At the PBEsol level, Pb4Sn2Se4TeS (space group Amm2) shows an energy relative to the composition-weighted average of Pb2SnSe2Te and Pb2SnSe2S in their I4mm forms of 10.57 meV atom⁻¹.